Simulation summary

* SrRuIrS6 (P312): HSE06 hybrid DFT enthalpy of formation -0.6 eV/atom
* ScSe (P63mc): vdW-DF-cx enthalpy of formation -1.2 eV/atom
* Ag2PbTiS2Se2 (C2): PET-MAD-S 1.6 (machine-learned potential) compression modulus 32 GPa
* Y2Pt3Cu (R-3m), in the Y2Ru3Cu lattice: DFT (PBEsol) c-axis resistivity–mean free path product 10.07 10⁻¹⁶ Ω m²
* LaBr2 (R3m), ε_biax = +2.4% in the (0001) plane, all other strains zero: HSE06+D3(BJ) (remark: doubtful: the average over energy may be far from the value at the Fermi level itself, and can even change the other way) D(E) averaged from about 0.2 eV below to about 0.2 eV above E_F 1.273 states/eV per atom
* AlInWO6 (P312), +2% biaxial strain in the (10-10) plane, other dimensions held: HSE06 hybrid DFT theoretical lowest direct band-gap energy E_dir 3.756 eV
* RbCsHg2As2 (P-3m1): HSE06 hybrid DFT Voigt–Reuss–Hill shear modulus 16.27 GPa, Young's modulus E in the Hill approximation 40.66 GPa, c11 71.96 GPa, c12 29.29 GPa, c13 8.13 GPa, c33 33.92 GPa
* Ag4Zn2Si2Se3S5 (P1), +4.5% uniaxial strain along [100]: r2SCAN meta-GGA strain energy 11.26 meV/atom, applied uniaxial stress (σ > 0 for tension) 3.685 GPa